DFT-r2SCAN run on Ca2MnN3 (space group P-1) finished: largest on-site spin moment = 1.200 μ_B